## monoclinic GaTe (C2/m)
r2SCAN+D3(BJ) results
average spacing between neighboring layers: 7.564 angstrom

## Ge8S3Se3Te2 (#8)
r2SCAN+rVV10 results
average spacing between neighboring layers: 11.08 angstrom

## Ta2Pt3S2Se8 (#12)
r2SCAN+D3(BJ) results
average spacing between neighboring layers: 5.724 angstrom

## NbMo2Se6 (Cm)
r2SCAN+D3(BJ) results
average spacing between neighboring layers: 6.344 angstrom

## In3GaSe3S (Pm)
r2SCAN+D3(BJ) results
average spacing between neighboring layers: 8.308 angstrom

## HfTiSe3Te (#6)
r2SCAN+D3(BJ) results
average spacing between neighboring layers: 6.350 angstrom

## GeC (P2/m)
rVV10 results
average spacing between neighboring layers: 6.341 angstrom

## HfSSe (C2/c)
HSE06+D3 results
average spacing between neighboring layers: 6.216 angstrom

## Ta7Se12 (#12)
r2SCAN+D3(BJ) results
average spacing between neighboring layers: 12.95 angstrom

## Hf4PtS10 (#12)
r2SCAN+D3(BJ) results
average spacing between neighboring layers: 5.881 angstrom

## BaSbSe2F (#14)
r2SCAN+D3(BJ) results
average spacing between neighboring layers: 14.31 angstrom

## HfZrS2Te2 (C2/m)
r2SCAN+D3(BJ) results
average spacing between neighboring layers: 6.625 angstrom

## Ge3AsP2 (#12)
r2SCAN+D3(BJ) results
average spacing between neighboring layers: 6.677 angstrom

## VPt2S4Te2 (#12)
r2SCAN+D3(BJ) results
average spacing between neighboring layers: 5.809 angstrom

## AuPS2 (Pm)
HSE06+D3 results
average spacing between neighboring layers: 5.160 angstrom

## TaW4S8Se2 (#8)
r2SCAN+D3(BJ) results
average spacing between neighboring layers: 6.191 angstrom

## NbW4S8Se2 (#8)
r2SCAN+rVV10 results
average spacing between neighboring layers: 6.210 angstrom

## TaMo3S4Se4 (#6)
r2SCAN+D3(BJ) results
average spacing between neighboring layers: 6.277 angstrom

## In2Ga2S3Se (#8)
HSE06+D3 results
average spacing between neighboring layers: 8.204 angstrom

## Mo2ReS5Te (Cm)
r2SCAN+D3(BJ) results
average spacing between neighboring layers: 6.349 angstrom

## PdBr3 (#12)
r2SCAN+D3(BJ) results
average spacing between neighboring layers: 5.793 angstrom

## PtSn2V2Se10 (#8)
r2SCAN+rVV10 results
average spacing between neighboring layers: 5.771 angstrom

## ordered HfS1.5Se0.5 (#6)
HSE06+D3 results
average spacing between neighboring layers: 6.122 angstrom

## Sn2PtSe6 (#12)
r2SCAN+rVV10 results
average spacing between neighboring layers: 5.982 angstrom